Calculated properties

Crystal	System	Method	Remark	Quadrupole coupling C_Q of ¹⁷O [MHz]	Field-gradient asymmetry η
amorphous indium-gallium oxide (3:1 In:Ga)	O atom (bonded to 3 In; 3.92 Å from the defect) at interstitial H (charge +1; as a hydroxyl; nearest metals In at 2.5 Å, In at 2.7 Å, In at 2.9 Å, In at 3.2 Å and In at 3.3 Å)	DFT (r2SCAN)	such values missed their lab check; a learned potential made the glass	6.55	0.42